First-principles data

Q: What does HSE give for Mo substituting for Mg in ilmenite-type MgGeO3 in R-3 (1 in 8) (remark: doubtful: it includes the strain energy of another functional's geometry)?
A: The substitutional energy is 6.0 eV.

Q: What does PET-OMat-S (machine-learned potential) give for Ge substituting for Ga in Ga2S3 in I41md (1 in 16)?
A: The substitutional energy is 1.4 eV.

Task: estimate the GGA-PBEsol result for Cl substituting for O (site 7 of 7) in Eu2CoS2Te2O14 in P-1 (1 in 28).
Answer: substitutional energy 3.5 eV

Task: estimate the r²SCAN result for Al on the Ga site (site 2 of 2) in Sc₅Ga₃ in C2/m (substitution level 1/12).
Answer: substitutional energy 0.7 eV

Task: estimate the vdW-DF result for As substituting for Se (site 2 of 2) in Pb3SSeTe in P3m1 (1 in 6) (remark: doubtful: it includes the strain energy of another functional's geometry).
Answer: substitutional energy 1.9 eV

Q: What does GGA-PBEsol give for Ti on the Zr site in HfZrAsP in P6₃mc (substitution level 1/8)?
A: The substitutional energy is 0.6 eV.

Q: What does GGA-PBEsol give for Cd on the In site (site 1 of 2) in Ag₂In in P6̄2m (substitution level 1/9) (remark: doubtful: the k-mesh, or the interpolation on it, may be too coarse)?
A: The substitutional energy is -0.3 eV.

Task: estimate the GGA-PBEsol result for P on the Se site (next to 4 Hg) in MgHg₃Se₂Te₂ in Pmm2 (substitution level 1/8).
Answer: substitutional energy 1.1 eV

Task: estimate the GGA-PBEsol result for Si on the P site in Tl₃PO₄ in P6₃ (substitution level 1/4).
Answer: substitutional energy 0.9 eV

Task: estimate the r2SCAN+SOC result for Hg substituting for Au in Pt6AuGa in P4/mmm (1 in 4) (remark: doubtful: it includes the strain energy of another functional's geometry).
Answer: substitutional energy -0.1 eV

Task: estimate the HSE result for B on the C site (site 2 of 2) in Ti₄C₃O in Cmmm (substitution level 1/12).
Answer: substitutional energy 0.8 eV

Q: What does GGA-PBEsol give for Ti on the vanadium site in CuMnVO₄ in Cmcm (substitution level 1/4) (remark: not the ground state)?
A: The substitutional energy is -1.4 eV.

Q: What does r²SCAN give for Ta on the Sc site in Sc₂FeRh₅B₂ in P4/mbm (substitution level 1/8)?
A: The substitutional energy is 1.7 eV.

Q: What does PET-OMat-S (machine-learned potential) give for Ge on the Al site (4-fold site) in PdAl₄Si in R3̄m (substitution level 1/16)?
A: The substitutional energy is 0.4 eV.

Q: What does DFT-LDA give for Te on the Se site (site 1 of 4) in GeBi₄Se₇ in P3̄m1 (substitution level 1/21) (remark: doubtful: it includes the strain energy of another functional's geometry)?
A: The substitutional energy is 0.6 eV.

Task: estimate the optPBE-vdW result for Ir substituting for Pt (10-fold site) in MoPt2Si3 in Pmc21 (1 in 8) (remark: doubtful: it includes the strain energy of another functional's geometry).
Answer: substitutional energy 0.0 eV

Task: estimate the optB88-vdW result for Au substituting for Hg (site 1 of 2) in CdHgSe2 in P1 (1 in 8) (remark: doubtful: it includes the strain energy of another functional's geometry).
Answer: substitutional energy 1.1 eV

Task: estimate the GGA-PBEsol result for O on the B site in Cr23C6-type Fe₂₃B₆ (substitution level 1/6).
Answer: substitutional energy 0.4 eV

Q: What does HSE give for S on the O site (site 2 of 6) in Ca₄LaB₃O₁₀ in Cm (substitution level 1/20)?
A: The substitutional energy is 3.8 eV.

Q: What does PBEsol+D3 give for Se on the As site (site 3 of 3) in Ga₅AlAs₃Sb₃ in Cm (substitution level 1/9) (remark: doubtful: it includes the strain energy of another functional's geometry)?
A: The substitutional energy is 0.3 eV.

Q: What does rVV10 give for Sb on the Nb site in Ta₂NbMoSe₈ in P6̄m2 (substitution level 1/4)?
A: The substitutional energy is 3.6 eV.

Task: estimate the HSE result for Cu on the Ru site in marcasite-type RuN₂ (substitution level 1/8).
Answer: substitutional energy 1.2 eV

Task: estimate the r2SCAN+SOC result for Pb on the Pt site in L12 PtCu₃ (substitution level 1/8) (remark: doubtful: it includes the strain energy of another functional's geometry).
Answer: substitutional energy 1.4 eV

Task: estimate the r2SCAN-L result for Sb substituting for Te (site 3 of 3) in 1T'-TaTe2 in C2/m (1 in 18) (remark: doubtful: it includes the strain energy of another functional's geometry).
Answer: substitutional energy 1.0 eV